Computed values

Formula	Symmetry	Case	Theory	Nearest-neighbor Br–Ga distance [Å]	Bond-stretching force constant k between Br and its nearest Ga neighbor [eV/Å²]	Interatomic distance r(Br–Ga) to the 2nd through 3rd closest Ga atoms [Å]	Radial force constant kr between Br and each of the 2nd to 3rd closest neighbouring Ga atoms [eV/Å²]
beta-gallium oxide	C2/m, No. 12	Br(O), O site, CN = 3, incl. 2 Ga_oct, q = +1	DFT (PBEsol)	2.41	5.1	2.45	4.6